With ωB97M-V//r²SCAN+rVV10, we obtain for AlCl3 adsorbed on Si(111)-(1×1)-H with monolayer H termination of the top Si atoms (coverage 0.87 × 10¹⁴ cm⁻², molecular state) (remark: not checked against measurements) a ΔE_ads relative to ½ Al2Cl6(g) of 0.04 eV.